Crystal  Symmetry  Method  Remark  net spin moment [μB per atom]
IrZnAl  Fdd2, orthorhombic  DFT (r2SCAN)  -  0.00
V2OCl2  P-3m1, trigonal  r2SCAN+rVV10  -  0.00
Zr2RuPtBi2  I-42d, tetragonal  DFT (r2SCAN)  -  0.00
Cs2Nb3O5Cl7  C2/c, monoclinic  r2SCAN+rVV10  -  0.00
ordered KI0.5Cl0.5  P4/mmm, tetragonal  DFT (r2SCAN)  -  0.00
YScSi3  Pmma, orthorhombic  DFT (r2SCAN)  -  0.00
Ti3Mo  Fm-3m, cubic  DFT (PBE)  -  0.52
RbLaO2  R-3m  DFT (r2SCAN)  -  0.00
Os3Al2Ge3  P-1, triclinic  DFT (r2SCAN)  -  0.00
CoAsO4  Pmn21  r2SCAN+U  -  0.00
Pr3MgAu5  P63/mcm  DFT (r2SCAN)  4f moments left out  0.00
MgBe2Nb2S6  Pm, monoclinic  DFT (r2SCAN)  -  0.00
SrLaMn2O5  P4/mmm  r2SCAN+U  -  0.00
RbTeF5  Ima2, orthorhombic  DFT (r2SCAN)  -  0.00
CsAuI3  C2/m, monoclinic  HSEsol  -  0.00
Li2ZrBr6  Fddd, orthorhombic  DFT (r2SCAN)  -  0.00
Mg2Ni3GaO8  R3m  DFT (r2SCAN)  -  0.21
Ba3Hf2GeO9  P-3m1, trigonal  r2SCANh  -  0.00
NaMnS2  C2/m, monoclinic  DFT (r2SCAN)  -  0.00
(C4H6N2Br)Br  P21/m, monoclinic  r2SCAN+D4  -  0.00
CsRbPd  F-43m  DFT (r2SCAN)  -  0.00
Tl3Fe5O9  P-1  DFT (r2SCAN)  -  0.00
BaPd2Sb2  P4/mmm, tetragonal  r2SCAN+rVV10  -  0.00
ordered Sn0.2Ge0.8Te  P1, triclinic  r2SCAN+rVV10  -  0.00